{"formula": "amorphous InGaZnO4 (a-InGaZnO4)", "case": "Zn atom (bonded to 3 O; to 4 O without the defect; 2.28 Å from the defect) at an O vacancy (charge 0; the missing O was bonded to 2 Ga and 2 Zn; nearest metals Ga at 1.4 Å, Zn at 1.6 Å, Zn at 2.3 Å, Ga at 2.4 Å and Zn at 3.5 Å)", "xc": "r²SCAN", "remark": "not checked against measurements; a learned potential made the glass; with the core hole its sign may differ", "initial-state Zn 1s binding-energy shift (relative to its element's mean in the defect-free film) [eV]": 0.76, "initial-state Zn 1s binding-energy shift (relative to the same atom without the defect) [eV]": 0.82}